Simulation summary

formula, space group, functional, result
YNiGa, P-62m, r²SCAN, mean Bader charge (Y) 1.58 e; mean Bader charge (Ni) -1.13 e; mean Bader charge (Ga) -0.45 e
V2Se3, P-1, r²SCAN, formation energy -0.98 eV/atom
NiPd2Pt, C2/m, r²SCAN, plasma frequency 5.47 eV; rms Fermi velocity 4.24 ×10⁵ m/s; resistivity times mean free path 8.86 ×10⁻¹⁶ Ω m²; lowest plasma frequency 4.53 eV; highest plasma frequency 6.48 eV; resistivity times mean free path along best axis 6.56 ×10⁻¹⁶ Ω m²
C16H13ClO2S, P-1, r2SCAN+rVV10, field gradient Vzz (S) -19.4 ×10²¹ V/m²; field gradient's asymmetry (S) 0.21; quadrupole coupling size (S) 32.5 MHz; highest NQR line (S) 16.4 MHz; field gradient Vzz (Cl) 34.7 ×10²¹ V/m²; field gradient's asymmetry (Cl) 0.10
NbFeIrZn, F-43m, r²SCAN, "electrons per atom (filled shells, Nb 4d) 4.5; band centre from the Fermi level (filled shells, Nb 4d) -3.03 eV; electrons per atom (filled shells, Fe 3d) 6.8; band centre from the Fermi level (filled shells, Fe 3d) -2.40 eV; electrons per atom (filled shells, Ir 5d) 8.1; band centre from the Fermi level (filled shells, Ir 5d) -3.41 eV"
brüggenite (Ca(IO3)2·H2O), -, r²SCAN, mean Bader charge (Ca) 1.68 e; mean Bader charge (H) 0.62 e; mean Bader charge (I) 2.68 e; mean Bader charge (O) -1.18 e
Tm2In, P6_3/mmc, r²SCAN, colour CIELAB (L*) 76; colour CIELAB (a*) 4; colour CIELAB (b*) 6; colour CIELAB (C*) 7
Rh6Ga5Ge, Cmmm, r²SCAN, nearest neighbours (Rh–Ga) 2.59 Å; nearest neighbours (Rh–Ge) 2.59 Å
Sr2HgP2, Cmc2_1, HSE06, theoretical least direct gap 1.07 eV; theoretical band gap with spin-orbit coupling 1.08 eV; theoretical least direct gap with spin-orbit coupling 1.08 eV
NiPt3Cu4, Immm, r²SCAN, formation energy -0.13 eV/atom
ScRh4Al3, P4/mmm, r²SCAN, colour CIELAB (L*) 75; colour CIELAB (a*) -1; colour CIELAB (b*) 6; colour CIELAB (C*) 6
Ca4ZnO5, I4, r2SCAN shifted to the HSE06 gap, refractive index at 589 nm (across c) 1.92; refractive index at 589 nm (along c) 1.91
Ba2Nb2O7, Cmc2_1, r²SCAN, hydrostatic bulk modulus 55.1 GPa
Ba2Sr3Ca2, C2/m, r²SCAN, plasma frequency 1.50 eV; rms Fermi velocity 3.09 ×10⁵ m/s; resistivity times mean free path 74.7 ×10⁻¹⁶ Ω m²; lowest plasma frequency 1.30 eV; highest plasma frequency 1.64 eV; resistivity times mean free path along best axis 62.5 ×10⁻¹⁶ Ω m²
SrGa2Al2, I4/mmm, r²SCAN, states at the Fermi level 0.27 per eV per atom
Cu3TaTe2Se2, Cmm2, r2SCAN+rVV10, electron effective mass 1.00 m_e